First-principles data

| Formula | Case | Functional | Result |
|---|---|---|---|
| a 4-atom Bi cluster on Ru(0001), with a full layer of H in fcc hollows | lowest flat-lying form | r2SCAN+rVV10 | minimum Bi–Bi distance within the cluster 3.24 Å; shortest interatomic distance to Ru in the surface 2.70 Å; Bader net charge on the supported cluster (positive = electron-deficient) 1.13 e; total Hirshfeld spin moment of the cluster 0.0 μ_B; adhesion energy relative to the free cluster frozen in its supported geometry (positive = bound) 6.41 eV |
| Bi_6 on bare Si(100)-p(2×2) with tilted (buckled) dimers | most stable isomer lying flat on the surface | r2SCAN+rVV10 | minimum Bi–Bi distance within the cluster 3.04 Å; shortest interatomic distance to Si in the surface 2.69 Å; Bader net charge on the supported cluster (positive = electron-deficient) 0.17 e; total Hirshfeld spin moment of the cluster 0.0 μ_B; adhesion energy relative to the free cluster frozen in its supported geometry (positive = bound) 11.64 eV |